| Formula | System | Functional | Remark | log10[k_des,mol (s⁻¹)] at 150 °C |
|---|---|---|---|---|
| amorphous HfO2 film surface with an areal OH density of 6.7/nm² | tetrakis(dimethylamido)hafnium adsorbed on a full inhibitor layer of methanesulfonic acid (bound by MeSO3H + OH* → CH3SO3* + H2O; 4.2 per nm²), less one molecule per cell,, surface cell area 1.19 nm² | transition-state theory on rev-vdW-DF2//r2SCAN+rVV10 | not checked against measurements; one patch of a glass that a learned potential made; the reference layer relaxed to a lower form; with estimated vibrations | 11.7 |
| bare tungsten(110) | tetrakis(dimethylamido)zirconium adsorbed on a full inhibitor layer of (dimethylamino)trimethylsilane (bound by SiMe3(NMe2) → SiC5H14N* + ½ H2; 2.0 per nm²), surface cell area 1.48 nm² | transition-state theory on r2SCAN+rVV10 | not checked against measurements; with estimated vibrations | 12.0 |
| amorphous Al2O3 film surface with an areal OH density of 7.2/nm² | tetrakis(dimethylamido)molybdenum adsorbed on a full inhibitor layer of bis(dimethylamino)dimethylsilane (bound by SiMe2(NMe2)2 + H* → SiC4H12N* + C2H7N; 1.8 per nm²), surface cell area 1.11 nm² | transition-state theory on r2SCAN+rVV10 | not checked against measurements; one patch of a glass that a learned potential made; the slab has a lower form; with estimated vibrations | 12.7 |
| Cl-capped silicon (100)-(2×1) surface, one Cl on each atom of the dimers | (dimethylamino)trimethylsilane adsorbed, surface cell area 1.18 nm² | transition-state theory on HSE06-D3(BJ)//r2SCAN+rVV10 | not checked against measurements | 12.3 |